compound & symmetry & theory & result \\
\hline
BaCs$_2$Se$_4$Th & P2/m & r2SCAN+rVV10 & enthalpy of formation -1.97 eV/atom \\
AlInSb$_2$ & I$\bar{4}$2d & GW (G0W0 from r2SCAN) & theoretical band gap E$_g$ 1.41 eV \\
Hf4AuSb & C2/m & r²SCAN & enthalpy of formation -0.40 eV/atom \\
AmLa$_3$Li$_2$O$_{12}$Sb$_2$ & P1 & HSE & theoretical direct band gap 3.49 eV \\
AuPd$_{14}$Zr & P4/mmm & r²SCAN & C$_{abs}$/V of a small sphere in water (400–700 nm) 16 μm²/μm³; C$_{abs}$/V of a small sphere in water (700–1350 nm) 3.4 μm²/μm³ \\
Br$_4$I$_2$Tl$_2$U & C2/m & r2SCAN+U & magnetization 0.066 T \\
Au$_6$ScY & C2/m & r²SCAN & volume 18.9 Å3/atom \\
BaIr$_2$ & P6/mmm & r²SCAN & B$_0$ 101 GPa \\